Y4CNS2 (P2/m, no. 10) by r2SCAN => mean net atomic charge of Y from Bader analysis 1.85 e, mean net atomic charge of C from Bader analysis -2.33 e, mean net atomic charge of N from Bader analysis -2.02 e, mean net atomic charge of S from Bader analysis -1.52 e
LaPdAl4 (Pmma) by r2SCAN => mean atoms-in-molecules (AIM) basin volume for La 23.4 Å3, mean atoms-in-molecules (AIM) basin volume for Pd 32.4 Å3, mean atoms-in-molecules (AIM) basin volume for Al 15.2 Å3
Rh5Ga4Al (P4/mmm) by r2SCAN => Al 3p PDOS per atom integrated over occupied states 2.0, barycentre of the filled part of the Al 3p band referenced to the Fermi energy -4.90 eV
Ba3SnCl8 (I4/mmm) by r²SCAN+rVV10 => occupied Cl 3p band center relative to the valence band maximum -1.72 eV
Sc2IrPt (P4/mmm) by r2SCAN => mean atoms-in-molecules (AIM) basin volume for Sc 9.8 Å3, mean atoms-in-molecules (AIM) basin volume for Ir 24.8 Å3, mean atoms-in-molecules (AIM) basin volume for Pt 24.2 Å3
Ba2PdPt3Ge4 (P-4m2, no. 115) by r2SCAN => unscreened Drude plasma frequency ħω_p 4.18 eV, minimum principal-axis bare plasma energy ħω_p,min 2.65 eV, lowest-energy plasmon 12.55 eV, −Re(ε)/Im(ε) at a wavelength of 633 nm 0.84, solar absorptance α_s (opaque) 39 %, T_vis of a 10 nm film 41 %
LiGaSnF6 (P312, no. 149) by r2SCAN => 11 component of the elastic stiffness tensor in Voigt notation 96.7 GPa, 12 component of the elastic stiffness tensor in Voigt notation 49.5 GPa, 13 component of the elastic stiffness tensor in Voigt notation 52.3 GPa, 33 component of the elastic stiffness tensor in Voigt notation 89.8 GPa, 44 component of the elastic stiffness tensor in Voigt notation 32.1 GPa, 15 component of the elastic stiffness tensor in Voigt notation -15.2 GPa
Y2Ti2Ge2N (I4/mmm, no. 139) by r2SCAN => color coordinate L* 75, a* (CIELAB colour) -4, b* (CIELAB color) 4, C*_ab 6
Tl2BiW3O12 (R-3m, no. 166) by r2SCAN => V_zz(W) -15.5 ×10²¹ V/m², asymmetry parameter of the electric field gradient at W 0.88
Li4RhO4 (P-1, no. 2) by r2SCAN => effective density of states at the valence band edge at 300 K 3.1e+20 per cm³, VB1–VB2 splitting in the spin channel of the VBM 0.31 eV, depth of the opposite-spin valence-band top below the VBM 0.28 eV
RbBaPO4 (Pnma) by r2SCAN => 44 component of the elastic stiffness tensor in Voigt notation 28.6 GPa, 55 component of the elastic stiffness tensor in Voigt notation 28.4 GPa, 66 component of the elastic stiffness tensor in Voigt notation 32.0 GPa
Ba2MnSe3 (Pnma, no. 62) by r²SCAN+rVV10 => VB1–VB2 splitting in the spin channel of the VBM 0.00 eV
C13H13NO4 (P-1, no. 2) by HSE06 => computed smallest direct band-gap energy E_g,dir 3.26 eV, computed E_gap with SO coupling 3.26 eV
InVTe2O8 (P21/c, no. 14) by r²SCAN+rVV10 => 44 component of the elastic stiffness tensor in Voigt notation 36.5 GPa, 55 component of the elastic stiffness tensor in Voigt notation 44.5 GPa, 66 component of the elastic stiffness tensor in Voigt notation 36.5 GPa, 15 component of the elastic stiffness tensor in Voigt notation -8.3 GPa, 25 component of the elastic stiffness tensor in Voigt notation -11.6 GPa, 35 component of the elastic stiffness tensor in Voigt notation -23.9 GPa
CsK2PuBr6 (P21/c) by r²SCAN+U => Cs 5p PDOS per atom integrated over occupied states 6.0, occupied Cs 5p band center relative to the valence band maximum -7.51 eV, K 3p PDOS per atom integrated over occupied states 6.0, occupied K 3p band center relative to the valence band maximum -13.04 eV, Pu 6d PDOS per atom integrated over occupied states 1.9, Pu 5f PDOS per atom integrated over occupied states 5.2
CaSiTeO6 (P312, no. 149) by HSE06 => computed E_gap 5.5 eV
MoRh2Ir (Amm2, no. 38) by r2SCAN => mean atoms-in-molecules (AIM) basin volume for Mo 12.2 Å3, mean atoms-in-molecules (AIM) basin volume for Rh 14.2 Å3, mean atoms-in-molecules (AIM) basin volume for Ir 16.0 Å3
LiCdGaF6 (P-31c, no. 163) by r2SCAN => effective mass of electrons in the (001) plane 0.55 m_e, electron effective mass along c 0.52 m_e
Ta3Mo2Ir (P4/mmm, no. 123), Ir-193 Moessbauer spectrometry by r2SCAN => Ir isomer shift δ (vs. Ir metal) 1.32 mm/s
TiAuAl (F-43m) by HSE06 => computed smallest direct band-gap energy E_g,dir 1.24 eV, computed E_gap with SO coupling 1.03 eV, computed SOC-corrected minimum direct gap 1.04 eV
Zn2RhF8 (C2/m) by r2SCAN => shear elastic modulus 26.1 GPa, E 70.5 GPa, Poisson ratio (ν) 0.35, calculated density 4.87 g/cc, bulk modulus −V(∂P/∂V) 76.9 GPa, universal anisotropy index A^U 1.6
Ba2GaBi3 (Pmm2) by r²SCAN+rVV10 => reflectivity (450 nm) 45 %, reflectivity (550 nm) 45 %, reflectivity (633 nm) 41 %, reflectivity (650 nm) 40 %
SrOsO5 (Cc, no. 9) by r2SCAN => Os–O nearest-neighbor distance 1.76 angstrom, Sr–O nearest-neighbor distance 2.54 angstrom
LaYPdPt (Amm2) by r2SCAN => atomic volume 24 Å³ per atom